DFT results

Mg5Bi (P-62m) by DFT (r2SCAN) → atomic volume 24 Å3/atom